We ran r2SCAN with semicore states on an O atom (bonded to 1 In, 2 Ga and 1 Zn at 1.89 to 2.22 Å) in amorphous InGaZnO4 (quenched sample no. 8, free of defects) (remark: such values missed their lab check; a learned potential made the glass) and found that its quadrupole coupling C_Q of ¹⁷O is 3.49 MHz.